hybrid DFT (HSE06) run on orthorhombic Ti2RbO2F5 in Pmm2, no. 25 finished: theoretical E_g = 5.21 eV
r2SCAN+rVV10 run on B1 lutetium monotelluride finished: minimum plasma energy over polarizations = 6.21 eV, α_sol (flat surface) = 40 %, −Re(ε)/Im(ε) at a wavelength of 633 nm = 0.72, reflectivity R(λ = 633 nm) = 52 %, visible light transmittance of a film 10 nm thick = 63 %, variation of reflectance R with polarisation at 633 nm = 0 points
r2SCAN+rVV10 run on orthorhombic MoO2Cl2 (molybdenum(VI) dichloride dioxide) in Fmm2, no. 42 finished: total magnetic moment per atom = 0.00 Bohr magnetons per atom
r2SCAN+rVV10 run on rhombohedral PbSb2Se2S2 in R-3m, no. 166 finished: total magnetic moment per atom = 0.00 Bohr magnetons per atom